First-principles data

| Compound | System | Method | Remark | ΔEB(Ni 2p3/2) relative to the substrate line [eV] |
|---|---|---|---|---|
| clean (010) face of orthorhombic NiSi (Pnma, shortest axis b) | surface Ni atom (bonded to H and 4 Si, and to B of the adsorbate; 0.2 Å above the adsorbate-free surface's top heavy atom) beside intact adsorbed BH3, at a coverage of 0.89/nm² | RPBE ΔSCF on r2SCAN+rVV10 geometries | its lab check passed, but had no case like this; the thin slab distorts; the surface is metastable, as it has a lower form | -0.62 |